Simulation summary

Compound  Case  Theory  Remark  Result
MgZnO2 (Pmc21) with Sn on 3.12% of the Mg sites (6.6×10²⁰ cm⁻³)  ordered alloy, periodic array of neutral dopants, at the undoped r2SCAN lattice, no spin-orbit coupling  LAK on r²SCAN geometries  not checked against measurements  calculated mean position of the lowest impurity band within the gap above E_VBM 0.11 eV; calculated lowest in-gap impurity band, lower edge relative to the valence band maximum 0.08 eV; calculated upper edge of the lowest impurity band in the forbidden gap relative to the valence-band top 0.15 eV; percent occupancy of the lowest impurity band in the forbidden gap 100 %; Sn-projected weight of the lowest gap impurity band 0.0 %; fraction on the neighbours of Sn of the lowest impurity band in the gap 19 %
3C-SiC (F-43m) with Tl on 6.25% of the C sites (3.0×10²¹ cm⁻³)  periodic array of neutral dopants, at the undoped r2SCAN lattice, no spin-orbit coupling  HSE06 on r²SCAN geometries  not checked against measurements; the valence band edge is ill-defined  calculated mean position of the lowest impurity band within the gap above E_VBM 1.38 eV; calculated lowest in-gap impurity band, lower edge relative to the valence band maximum 1.12 eV; calculated upper edge of the lowest impurity band in the forbidden gap relative to the valence-band top 1.67 eV; percent occupancy of the lowest impurity band in the forbidden gap 100 %; Tl-projected weight of the lowest gap impurity band 29 %; fraction on the neighbours of Tl of the lowest impurity band in the gap 27 %